Calculated properties

| Compound | Symmetry | Method | Result | experiment |
|---|---|---|---|---|
| MoKF4 | C2/c | HSE06 | E_f -2.7 eV per atom | - |
| OsNaCs2O6 | Fmm2 | r2SCAN | density 5.62 g cm⁻³; cohesive energy Ec 4.17 eV per atom | - |
| Ni3Li2F12 | P2 | r2SCAN | calculated Eg^dir 0.62 eV | - |
| Co8Fe3Mn2Si3 | Pm-3m | r2SCAN | E_f -0.4 eV per atom | - |
| CsCu2GaSe3 | Ama2 | HSE06 | calculated Eg^dir 0.68 eV | - |
| copper niobate | P21/c | r2SCAN | density 5.55 g cm⁻³; decomposition energy ΔEd (compound minus competing phases) 31 meV atom⁻¹; cohesive energy Ec 6.14 eV per atom | CuNb2O6 (phase not stated): density 5.6 g/cm³ |
| RbFeO2 | P63/mmc | r2SCAN | E_f -1.8 eV per atom | - |
| SnIrSc | P-62m | r2SCAN | net magnetization 0.0 μ_B/atom | - |
| Re2Lu5O12 | C2/m | r2SCAN | maximum atomic magnetic moment μ_max 0.23 μ_B; saturation magnetization 0.00 T; E(lowest non-FM order) − E(FM) -3 meV per magnetic atom | - |
| WSrBa2O6 | P21/c | r2SCAN | calculated band gap Eg 3.4 eV | - |
| VZn2N3 | Cmc21 | r2SCAN+D4 | E_f -0.7 eV per atom | - |
| Rh2Ca2Ge | Fdd2 | r2SCAN | net magnetization 0.0 μ_B/atom | - |
| melilite-type BeCa2Si2O7 | - | r2SCAN | E_f -3.2 eV per atom | - |
| MnScSi | P-62m | r2SCAN | E_f -0.7 eV per atom | - |
| AlZn2CuTe4 | I-4 | HSE06 | calculated Eg^dir 2.04 eV | - |
| Cd2CsBr5 | P31m | r2SCAN | average volume per atom 37 Å3/atom | - |
| NbFeSb | F-43m | r2SCAN | E_f -0.3 eV per atom | - |
| Mg3Li2Te4 | P-43m | HSEsol | calculated band gap Eg 3.4 eV | - |
| Li12Si2B3 | P6/mmm | PBE | average volume per atom 14 Å3/atom | - |
| BaRh3Pb3 | R-3m | r2SCAN | density 10.47 g cm⁻³; decomposition energy ΔEd (compound minus competing phases) 207 meV atom⁻¹; cohesive energy Ec 3.97 eV per atom; DOS at EF 0.96 per eV per atom | - |
| BaPbTc2O6 | Pmc21 | r2SCAN | average volume per atom 13 Å3/atom | - |
| barium hexafluorozirconate | R-3m | r2SCAN | density 4.58 g cm⁻³; decomposition energy ΔEd (compound minus competing phases) 45 meV atom⁻¹; cohesive energy Ec 5.75 eV per atom | - |
| Al3AgNi2Sc3 | P-62m | r2SCAN | E_f -0.5 eV per atom | - |
| cobalt hydroxyphosphate | Cc | r2SCAN | density 4.07 g cm⁻³; cohesive energy Ec 4.89 eV per atom | - |